second transition state for cleavage of the Ga–As bond in the GaAs cluster model Ga(OH)2(H2O)-AsH2 by OH⁻ in water, 1 further explicit water, etchant at 1 mol/L, hydrolysis; at this point: H transfer by ωB97M-V/SMD//B3LYP-D4 => intrinsic atomic orbital (IAO) charge on the Ga center 1.36 e, net atomic charge of the leaving As from IAO population analysis -0.46 e
TS3 structure on the Ga–Sb cleavage pathway of Ga(OH)2(H2O)-SbH2 (a molecular model of GaSb) reacting with HF in water, 3 further explicit waters, etchant at 1 mol/L, a path on which the metal first binds the new group; at this point: H transfer by ωB97M-V/SMD//B3LYP-D4 => intrinsic atomic orbital (IAO) charge on the Ga center 1.46 e, net atomic charge of the leaving Sb from IAO population analysis -0.20 e